DFT results

Within DFT (r2SCAN), MnV4Se8(110) [F-43m, cubic] (top layer Se (out of VSe), then a half-occupied layer of Se, V (out of VSe) and MnV2Se4) is found to have a γ_surf of 0.49 J/m2.

Within DFT (r2SCAN), the (110) surface of AgTeO2(NO3) [Pbcn] (ending in Ag over 2 O) is found to have a γ_surf of 0.29 J/m2.

LaSbTe(001) [P4/nmm, tetragonal] (top layer Te, then La) was studied in r2SCAN+rVV10, where its γ_surf equals 0.48 J/m2.

Within DFT (r2SCAN), Nb4NiSi(100) [P4/mcc, tetragonal] (top layer a half-occupied layer of Ni, then Nb) is found to have a γ_surf of 2.74 J/m2.

The (001) surface of Bi3PS3 [P21/m] (ending in S over Bi2P) was studied in r2SCAN+rVV10, where its γ_surf equals 0.36 J/m2.

Within r2SCAN+rVV10, CoBi3(011) [P2_1/c, monoclinic] (top layer Bi, then Bi and Bi) is found to have a γ_surf of 0.33 J/m2.

ReAl12(110) [Im-3, cubic] (top layer a half-occupied layer of Al, then 2 Al and 2 Al) was studied in DFT (r2SCAN), where its γ_surf equals 1.17 J/m2.

Y6Pt13Al4(110) [Im-3m, cubic] (top layer a half-occupied layer of Al, then Pt) was studied in DFT (r2SCAN), where its γ_surf equals 1.73 J/m2.

Within DFT (r2SCAN), Ba2InAlO5(10-10) [P6_3/mmc, hexagonal] (top layer a half-occupied layer of O, then Ba3In2O2, 4 O and Ba2Al4O4) is found to have a γ_surf of 0.97 J/m2.

Sb2S3(20-1) [C2/m, monoclinic] (top layer Sb, then Sb and S) was studied in r2SCAN+rVV10, where its γ_surf equals 0.17 J/m2.

The (11-20) surface of Sc3AsTe3 [P63/m] (ending in half a plane of As over Sc) was studied in r2SCAN+rVV10, where its γ_surf equals 0.69 J/m2.

Within r2SCAN+rVV10, Ga2Te5(110) [I4/m, tetragonal] (top layer a half-occupied layer of Te, then Te and Te) is found to have a γ_surf of 0.35 J/m2.

Within DFT (r2SCAN), Y4CON2(100) [I4/mmm, tetragonal] (top layer Y4CON2, then Y4CON2) is found to have a γ_surf of 1.10 J/m2.

Within r2SCAN+U, MgMo2O5(100) [Cmcm, orthorhombic] (top layer a half-occupied layer of MgMo2O5, then MgMo2O5) is found to have a γ_surf of 0.90 J/m2.

Within r2SCAN+rVV10, BaCaAg2Sb2(10-12) [P-3m1, trigonal] (top layer Sb, then Ag) is found to have a γ_surf of 0.77 J/m2.

Mo5B2P(001) [I4/mcm, tetragonal] (top layer a half-occupied layer of P, then 2 Mo) was studied in DFT (r2SCAN), where its γ_surf equals 2.35 J/m2.